DFT results

MgCN2 in R-3m, -1% uniaxial strain along [0001]
functional: PBEsol
hole effective mass mh* harmonically averaged over directions: 1.170 m0
strain energy Es: 1.160 meV atom⁻¹
longitudinal stress in uniaxial tension (+) or compression (−): -3.399 GPa

Se1 Sn3 Te2 in I4/mmm, at 3 GPa
functional: SevenNet-0 (machine-learned potential)
volume per atom: 29.2 Å^3/atom

Br4 Cl2 Ge3 in P-3m1
functional: rev-vdW-DF2
remark: doubtful
hole effective mass mh* harmonically averaged over directions: 3.605 m0

Zr2Mo2CN3 in Imm2, +1% uniaxial strain along [010], other dimensions held
functional: PBEsol
DOS within ~0.2 eV of EF: 0.431 states/eV per atom
strain energy Es: 2.196 meV atom⁻¹
longitudinal stress in uniaxial tension (+) or compression (−): 6.491 GPa

Hf2 S4 Se2 Sn1 in P3m1, +0.75% biaxial strain in the (0001) plane
functional: SevenNet-l3i5+D3(BJ) (machine-learned potential)
strain energy Es: 1.155 meV atom⁻¹
average of the two in-plane principal stresses (tension taken as positive): 1.062 GPa

Br1 O6 Sr1 Tl1 in P312
functional: MS2
remark: doubtful: it includes the strain energy of another functional's geometry
formation energy: -0.61 eV atom⁻¹

Cl6 Ra1 Sn1 in R-3
functional: HSE06
formation energy: -1.62 eV atom⁻¹

Lu2Cu2SrPbTe6 in Amm2
functional: r2SCAN
formation energy: -1.08 eV atom⁻¹

CsCr5Se8 in C2/m, at 0.5 GPa
functional: PET-OMat-S (machine-learned potential)
volume per atom: 22.4 Å^3/atom

La2Fe17 in R-3m
functional: r2SCAN
DOS within ~0.4 eV of EF: 0.682 states/eV per atom
spin polarization P close to the Fermi level: -56.11 %
maximum spin magnetic moment on a single atom: 2.724 μB

Br2 Cl2 Ge1 in C2/c
functional: rev-vdW-DF2
volume per atom: 31.3 Å^3/atom

Cu6 Pt1 in R-3
functional: HSE06
volume per atom: 12.5 Å^3/atom